Computed values

With ωB97X-D3(BJ), we obtain for gaseous HNO3 (name: nitric acid) a Hirshfeld fragment charge q(OH) of 0.07 e, a q_Hirshfeld(N) of 0.28 e, a least positive Hirshfeld partial charge on a single oxygen atom bearing no hydrogen of -0.19 e and a max q_Hirshfeld(O not bonded to H) of -0.16 e.